First-principles data

| crystal | space group | system | theory | remark | net spin magnetic moment per cell [Bohr magnetons] | largest single-site spin moment (m$_{max}$) [Bohr magnetons] |
|---|---|---|---|---|---|---|
| wurtzite aluminium nitride | P6$_{3}$mc, No. 186 | neutral H at an interstitial site, 48-site supercell | GGA-PBE | - | 1 | 0.183 |
| In$_{3}$Al$_{5}$P$_{8}$ | Cm, No. 8 | Ge incorporated on the P sublattice (site 8 of 8), substitution level 1/16 | r²SCAN | doubtful | 0.333 | 0.059 |